Calculated properties

gas-phase electron-impact dissociative ionization Ir(CO)(NO) + e⁻ → NO⁺ + Ir(CO) + 2e⁻
functional: CCSD(T)//ωB97X-D3(BJ)
remark: not checked against measurements; some of this molecule's thresholds have a large triples correction
0 K thermochemical limit for the reaction: 11.82 eV

gas-phase DEA reaction CF3COOH + e⁻ → CF2C(O)OH⁻ + F, parent molecule: trifluoroacetic acid
functional: CCSD(T)//ωB97X-D3(BJ)
remark: not checked against measurements
0 K thermochemical limit for the reaction: 3.32 eV

gas-phase dissociative ionization e⁻ + Mo(dmae)2 → Mo(dmae)⁺ + dmae + 2 e⁻, dmae: 2-dimethylaminoethoxo
functional: r2SCAN-D4//ωB97X-D3(BJ)
remark: not checked against measurements; a ground state's spin is unsure
0 K thermochemical limit for the reaction: 10.02 eV

gas-phase dissociative electron attachment e⁻ + Ge(OEt)3 → Ge(OEt)2 + OEt⁻
functional: r2SCAN-D4//ωB97X-D3(BJ)
remark: not checked against measurements
0 K thermochemical limit for the reaction: -0.01 eV

gas-phase ion-pair formation e⁻ + Sb(OEt)2 → Sb(OEt)⁻ + OEt⁺ (rearranged) + e⁻
functional: B2GP-PLYP-D3(BJ)//ωB97X-D3(BJ)
remark: not checked against measurements
0 K thermochemical limit for the reaction: 8.07 eV

electron-impact fragmentation of SnFI3 gas into the cation SnI3⁺ and the atomic anion F⁻
functional: CCSD(T)//ωB97X-D3(BJ)
remark: not checked against measurements
0 K thermochemical limit for the reaction: 8.83 eV

gas-phase dissociative ionization e⁻ + Si(allyl)(OMe)3 → Si(allyl)(OMe)2⁺ (rearranged) + OCH3 + 2 e⁻
functional: ωB97M-V//ωB97X-D3(BJ)
remark: not checked against measurements
0 K thermochemical limit for the reaction: 11.03 eV

gas-phase dissociative ionization e⁻ + SeH(vinyl) → Se(vinyl)⁺ (rearranged) + H + 2 e⁻
functional: r2SCAN-D4//ωB97X-D3(BJ)
remark: not checked against measurements; a ground state's spin is unsure
0 K thermochemical limit for the reaction: 11.51 eV